formula  symmetry  theory  result
TiAu2Zn  P4/mmm  PBEsol+SOC  mean density of states in a window of roughly ±0.2 eV centred on EF 0.690 states/eV per atom; maximum spin magnetic moment on a single atom 0.634 μB; maximum on-site orbital magnetic moment (absolute value) 0.017 μB
Ti7Mn2  C2/m  TM  mean density of states in a window of roughly ±0.2 eV centred on EF 0.984 states/eV per atom
MgCdHg2Te4  I-42m  GGA-PBEsol  computed energy gap 0.28 eV
Na2CoF6  Fm-3m  r²SCAN  ρ_calc 3.292 g cm⁻³; average distance from each atom to its closest neighbor 2.028 Å; a-axis length 7.616 Å; mean distance d_avg of the 12 nearest atoms from the Na site 2.693 Å